Computed values

Crystal, Space group, Functional, Result
Rb3KW2S8, P-3m1, r²SCAN+rVV10, field gradient Vzz (K) -1.36 ×10²¹ V/m²; field gradient's asymmetry (K) 0.00; quadrupole coupling size (K) 1.99 MHz; highest NQR line (K) 0.994 MHz; field gradient Vzz (W) -5.08 ×10²¹ V/m²; field gradient's asymmetry (W) 0.00
LiTlO2 (lithium thallium oxide), "I4_1/amd, #141", r2SCAN, field gradient Vzz (Li) 0.061 ×10²¹ V/m²; field gradient's asymmetry (Li) 0.00; quadrupole coupling size (Li) 0.059 MHz; highest NQR line (Li) 0.030 MHz; field gradient Vzz (Tl) -9.18 ×10²¹ V/m²; field gradient's asymmetry (Tl) 0.00
Cu-Ag compound Cu3Ag, "Pmmm, #47", r2SCAN, field gradient Vzz (Ag) 1.57 ×10²¹ V/m²; field gradient's asymmetry (Ag) 0.52
Ag-Au-Zn compound Ag5Au6Zn, "C2/m, #12", r2SCAN, field gradient Vzz (Zn) -2.12 ×10²¹ V/m²; field gradient's asymmetry (Zn) 0.02; quadrupole coupling size (Zn) 6.25 MHz; highest NQR line (Zn) 1.88 MHz